Calculated properties

formula  symmetry  method  ΔHf [eV per atom]
Ir₂RuTe₆  C2/m, #12  r2SCAN meta-GGA  -0.35
GaCdAgSe₃  I4̄2d, #122  HSE06 hybrid DFT  -0.63